DFT results

L1_2-ordered Pd3Y with Y richness of 0.36 by DFT-PBE => spread in electron work function (EWF) 317 meV, averaged surface stress 0.865 N/m